Task: estimate the PBE0 result for TiSnS₂Se₂ (P3m1, trigonal) (remark: doubtful: the step to a band edge, which was taken from another method's bands, may not hold here).
Answer: computed bandgap energy 1.43 eV

Task: estimate the DFT (r2SCAN) result for Au₂AlPbO₄ (P-6m2, hexagonal) ((0001) plane strained biaxially by +3%).
Answer: computed bandgap energy 0.00 eV

Q: What does DFT (LDA) give for Ca₅As₃H (P6₃/mcm, hexagonal) ((0001) plane strained biaxially by -2%)?
A: The computed bandgap energy is 0.32 eV.

Q: What does HSE06@PBE give for rhombohedral BiAlO3 (R3c) (-1.5% biaxial strain in the (0001) plane)?
A: The computed bandgap energy is 4.04 eV.

Task: estimate the revPBE result for yttrium orthoaluminate (YAlO₃) (R-3, rhombohedral) (2 GPa).
Answer: computed bandgap energy 4.89 eV

Q: What does PBE+D3(BJ) give for ScNbN2I2 (P-6m2) (-0.5% uniaxial strain along [0001])?
A: The computed bandgap energy is 0.00 eV.

Task: estimate the PBE+rVV10L result for ordered Hg₀.₅Zn₀.₅F₂ (I4₁/amd, tetragonal).
Answer: computed bandgap energy 1.50 eV

Task: estimate the HSE06@PBE result for LiTaS₃ (R3c, rhombohedral).
Answer: computed bandgap energy 1.86 eV

Task: estimate the hybrid DFT (HSE06) result for ordered InP₀.₃₇₅As₀.₆₂₅ (Pm, monoclinic) ((001) plane strained biaxially by +1%).
Answer: computed bandgap energy 0.62 eV

Q: What does rev-vdW-DF2 give for Sn₈S₃Se₃Te₂ (Pm, monoclinic) (+3% uniaxial deformation along [100]) (remark: doubtful: the k-points may have missed a band edge, or a crossing of bands)?
A: The computed bandgap energy is 0.37 eV.

Task: estimate the HSE06@PBE result for MgSnO₂ (Imma, orthorhombic) (-1.2% uniaxial deformation along [010]).
Answer: computed bandgap energy 2.32 eV

Task: estimate the PBE0 result for Pb₂SnHfO₆ (P4/mmm, tetragonal).
Answer: computed bandgap energy 4.33 eV